Computed values

| formula | space group | system | method | remark | calculated widest gap near the Fermi level [eV] | calculated gap between filled and empty levels [eV] |
|---|---|---|---|---|---|---|
| ZrTiGe2O8 | P2, no. 3 | Al substitutional on Ge (site 1 of 2), substituted fraction x = 1/4 | PBEsol | doubtful: the moment doesn't fit the electron count, so bands are partly filled on this k-mesh | 2.754 | 0.000 |